Calculated properties

SrAg2Al (R3m) by DFT-r2SCAN -> phonon-limited resistivity at 300 K 17.6 μΩ cm